Mn<sub>2</sub>AuS<sub>4</sub> (manganese gold sulfide) (space group Fd-3m, cubic)
functional: HSE06
maximum local spin moment: 3.737 μ_B

NaCaIrH<sub>6</sub> (sodium calcium iridium hydride) (space group F-43m, cubic), neutral hydrogen vacancy (V<sub>H</sub>), calculated in a cell of 72 atoms
functional: r2SCAN
remark: doubtful
maximum local spin moment: 0.124 μ_B